DFT results

| Crystal | Symmetry | System | experiment | Theory | Remark | Result |
|---|---|---|---|---|---|---|
| ordered Ba1.5Ca0.5Ti2O5 | I4/mmm | cell parameters taken from Ba3EuTi4O10 | - | PBEsol | - | elastic constant C33 160.7 GPa; elastic constant C44 62.58 GPa; Poisson's ratio (Hill average) 0.287; longitudinal speed of sound in a polycrystal 6.370 km/s; transverse speed of sound in a polycrystal 3.482 km/s; elastic Debye temperature 482.6 K |
| Zn2GaBiO6 | R3 | - | - | HSE06 | - | electron effective mass 0.23 electron masses |
| LiTaS3 | Pnma | biaxially strained by +3% in the (010) plane, cell otherwise fixed | - | PBEsol | - | calculated smallest direct gap 0.612 eV |
| ZnIn2CdF6 | P4/mmm | at 3 GPa | - | HSE06 | - | calculated band gap 3.74 eV |
| Li3NbS2Se2 | Cmm2 | -0.8% (100) biaxial strain | - | r2SCAN | - | calculated smallest direct gap 3.064 eV |
| SeO2 | Pmc2_1 | -1.5% (100) biaxial strain | unstrained SeO2 (P42/mbc): refractive index 1.76 (at 589 nm) | r²SCAN+D3(BJ) | - | onset of strong absorption (10 per μm) 4.445 eV; reflectance at 589 nm 14.01 %; refractive index at 589 nm 2.197; extinction coefficient at 589 nm 0.000; refractive index at 193 nm 2.301; extinction coefficient at 193 nm 1.390 |
| MgPb3S3Se | R3m | +3% biaxial strain in the (0001) plane | - | HSE06 | - | calculated band gap 1.08 eV |
| TiNiGe4 | F222 | - | - | MS1 | - | density of states within about 0.2 eV of the Fermi level 0.510 states/eV per atom |
| Rb2SiF6 | Fm-3m | - | - | LDA | doubtful | hole mass (harmonic mean over directions) 8.184 m_e |
| In3Ga3Sb2As4 | P3m1 | - | - | PBEsol | - | shear modulus (Hill average) 25.51 GPa; Young's modulus (Hill average) 65.94 GPa; elastic constant C11 84.71 GPa; elastic constant C12 38.22 GPa; elastic constant C13 28.97 GPa; elastic constant C33 116.9 GPa |
| Co3NiIn12 | Amm2 | at 3 GPa | - | r2SCAN | - | lattice constant a 7.009 Å; lattice constant b 9.552 Å; lattice constant c 9.530 Å; density 8.397 g/cm³; mean distance to the nearest neighbour 2.574 Å; shortest distance from Co to its first shell of neighbours 2.559 Å |
| Mg3Ag2P2S | P4/mmm | at 16 GPa | - | PBEsol | - | density of states within about 0.2 eV of the Fermi level 0.410 states/eV per atom |
| ScMn2P2 | I4/mmm | - | - | r2SCAN | doubtful: it relaxed to a cell whose proportions differ from the given one's by over 8% | formation energy -0.88 eV per atom |
| Ti5Co4Al | P4/mmm | -1% (110) biaxial strain | - | WC | doubtful | magnetic moment 0.22 μB per atom |
| Rb2K2AuBr2Cl | P2/m | - | - | PBEsol | - | electron effective mass 0.70 electron masses |
| COS | R3m | at 1 GPa | - | QSGW | - | calculated smallest direct gap 9.319 eV |